Simulation summary

| formula | symmetry | system | functional | remark | result |
|---|---|---|---|---|---|
| (101)-oriented α-cristobalite SiO₂ with a single-silanol surface concentration of 4.9 × 10¹⁴ cm⁻² | - | O atom (in Cl3HOW; bonded to H and W) of the adsorbed product of the step O-WCl4* + H2O → O-WCl3(OH)* + HCl (earlier: WCl5 binds at O-H and loses Cl as HCl), surface coverage 0.61 nm⁻² | r2SCAN ΔSCF on r2SCAN+rVV10 geometries | its lab check passed, but had no case like this; the product may have lower forms | initial-state part of the O 1s shift (relative to the substrate's own line) 0.79 eV |
| monoclinic HfO₂ | P2₁/c | complex of a Sn-on-Hf substitution and a native O interstitial, charge +2, atom: O with 2 O at 1.46 to 1.51 Å and 2 Hf at 2.26 to 2.60 Å, part of the defect | r2SCAN ΔSCF | such values missed their lab check | initial-state part of the O 1s shift (relative to the mean over O's sites in the perfect crystal) 6.12 eV |
| HfO₂/SiO₂/Si(001) structure with nitridation of the SiO₂ layer | - | O atom (bonded to 2 Si at 1.65 to 1.71 Å with an angle of 142°; 2.9 Å from the defect's centre; 1.2 Å into the amorphous SiO2 from the Si/SiO2 interface at the channel's upper face) at a Si dangling bond (backed by three Si) (charge 0; spin moment 1 μB; 1.1 Å into the Si from the Si/SiO2 interface at the channel's upper face) in a stack | PBEsol ΔSCF on HSE06 geometries | atoms' shifts narrowly missed their lab check; one small model of the interface | initial-state part of the O 1s shift (relative to the mean line inside the amorphous SiO2 on the channel's upper face without the defect) 0.30 eV; final-state (screening) part of the O 1s shift (relative to the mean line inside the amorphous SiO2 on the channel's upper face without the defect) -1.03 eV |
| p(2×1)-O/Mo(110) (0.5 ML, threefold hollow) | - | O atom (in C6H15O3Si; bonded to C and Si; one of 2 alike) of reacted Si(OEt)4 (split into C6H15O3Si (on Mo and O) and C2H5O (on Mo)), surface coverage 0.89 nm⁻² | r2SCAN ΔSCF on r2SCAN+rVV10 geometries | not checked against measurements; other products may be lower | initial-state part of the O 1s shift (relative to O bonded to C and Si in gaseous Si(OEt)4, after adding the adsorbate-free surface's work function) 1.57 eV |